DFT results

Formula & Space group & Method & E$_{rel}$ (reference: C2 ordering, 33% unlike pairs) [meV atom⁻¹] \\
\hline
TeSe$_{5}$ & P2 & PET-OMAD-S+D3(BJ) (machine-learned potential) & -9.367 \\